{"compound": "RuOsSi2", "space_group": "P4/mmm", "method": "PBEsol", "density [g/cm³]": 11.52, "mean distance to the nearest neighbour [Å]": 2.534, "mean distance from Os to its 8 nearest neighbours [Å]": 2.534, "mean distance from Ru to its 8 nearest neighbours [Å]": 2.534}
{"compound": "Hf₂NbCN₂", "space_group": "I4mm, No. 107", "method": "PET-OMAD-S (machine-learned potential)", "bulk modulus [GPa]": 261}